DFT results

* α-quartz SiO2 (P3221), Hg on Si's site, charge -1, spin 1/2, about C2 symmetry, nucleus: O with 1 Si at 1.58 Å and 1 Hg at 2.20 Å, 2.2 Å from the atom with the most spin, mean of 2 alike: DD-PBE0 on HSE06 geometries isotropic ¹⁷O HFCC -35.6 MHz, electron–nuclear dipolar coupling constant T for ¹⁷O (A∥ = A_iso + 2T) -39.2 MHz, atomic spin population (Voronoi partitioning) 0.231 electrons
* monoclinic HfO₂, Pb incorporated on the Hf sublattice, charge +1, spin 1/2, about C1 symmetry, nucleus: O with 3 Hf at 2.04 to 2.16 Å, 2.66 Å from the atom with the most spin: r²SCAN on HSE06 geometries (remark: the sign means little, as η is near 1) e²qQ/h for ¹⁷O 1.16 MHz